Computed values

1. LaRu2GeSi [I4mm], on the lattice of LaCo2GeSi: DFT (PBEsol) phonon contribution to the basal-plane electrical resistivity at 300 K 25.39 μΩ-cm, c-axis electron-phonon resistivity at 300 K 12.43 μΩ-cm, electron-phonon coupling strength λ 0.403, electron MFP at 300 K 7.137 nm
2. YCoAl2 [Cmcm]: r2SCAN meta-GGA cell volume per atom 17.6 Å3/atom